First-principles data

Calculations on a Si atom (bonded to N and 3 C; one of 2 alike) of intact adsorbed SiMe3(NHSiMe3) on clean m-ZrO<sub>2</sub>(-111) (at a coverage of 0.75/nm²) with HSE06 ΔSCF on r2SCAN+rVV10 geometries (remark: not checked against measurements; at best metastable, as a reacted form is lower) yield a core-level Si 2p3/2 binding-energy shift (relative to Si bonded to N and 3 C in gaseous SiMe3(NHSiMe3)) of 0.14 eV.

Calculations on the reaction Ru(CH3)(Cp)* → Ru(CH3)* + (Cp)* on Ru(0001) with rev-vdW-DF2 (remark: DFT didn't follow the whole path) yield a TS Ru···C distance (bond cleavage) of 3.33 Å, a ν‡ (magnitude of the imaginary frequency, fixed slab) of 87 cm⁻¹, a total net Bader charge of the adsorbed species in the TS geometry of -0.43 e and a ZPE correction to E<sub>a</sub>,fwd of 0.02 eV.

Calculations on the Fe–vacancy complex (FeGa–VGa) in GaN (charge -2, spin 3, about C1 symmetry, nucleus: Ga with 4 N at 1.90 to 1.96 Å, 3.17 Å from the atom with the most spin) with PBEsol on HSE06 geometries (remark: not a gapped ground state in this method) yield a C<sub>Q</sub>(⁶⁹Ga) of -16.1 MHz and an integrated spin magnetization in the atom's Voronoi volume of 0.013 electrons.

With DFT (r2SCAN), we obtain for a Zn atom (bonded to 4 O; 3.76 Å from the defect) at an O vacancy holding one H (charge +1; as H on metal; the missing O was bonded to 3 In and 1 Ga; nearest metals In at 2.2 Å, Ga at 2.3 Å, In at 2.3 Å, In at 2.7 Å and Ga at 3.6 Å) in amorphous InGaZnO4 (remark: such values missed their lab check; a learned potential made the glass; the sign means little, as η is near 1) a ⁶⁷Zn quadrupole coupling C_Q (eQV_zz/h) of 23.4 MHz and a η<sub>Q</sub> of 0.96.

With r2SCAN+rVV10 on rescaled rev-vdW-DF2 geometries, we obtain for outward hopping of H atoms at the stepped (321) facet of Mo (8 H* per cell, areal density 14.4 nm⁻², weakest-binding H emerging from its minimum-energy site ≤ 2.15 Å deep to its minimum-energy surface site, other H* staying adsorbed) (remark: not checked against measurements) a ZPE-uncorrected overall barrier of 0.01 eV.

With harmonic transition-state theory on rev-vdW-DF2, we obtain for the reaction TiF4* + SiCl3* → TiF3* + SiCl3F* on Si-terminated C49-TiSi2(021) (axes a < c < b) (remark: this method missed its lab check on barriers; the saddle is only one stage's, and another may be higher; DFT didn't follow the whole path) a log10(k<sub>f</sub>/s⁻¹) at 200 °C, per site at unit coverages of 4.3, a log10(k<sub>f</sub>/s⁻¹) at 300 °C, per site at unit coverages of 5.5 and a log10(k<sub>f</sub>/s⁻¹) at 400 °C, per site at unit coverages of 6.4.

Calculations on the gas-phase ion-pair formation e⁻ + Ru(chd)(CO)2 → Ru(CO)2⁻ + chd⁺ + e⁻ (chd: 1,3-cyclohexadiene) with ωB97M-V//ωB97X-D3(BJ) (remark: not checked against measurements) yield a thermodynamic threshold energy at 0 K of 9.44 eV.

Calculations on polar o-ZrO<sub>2</sub> with 9.38% of the cations replaced by Mn and 4.69% of the O sites left vacant as compensation (σ = 0, single SQS configuration, Zr<sub>29</sub>Mn<sub>3</sub>O<sub>61</sub>) with hybrid DFT (HSE06) (remark: not checked against measurements; a more distorted form of the stress-free polar phase is lower) yield a polycrystalline bulk modulus in the Hill approximation of 182 GPa and an arithmetic mean of the Voigt and Reuss shear moduli of 84 GPa.